- SnSi2CGe2 in Imm2, +1.2% (010) biaxial strain: DFT-PBE V/N 20 Å³/atom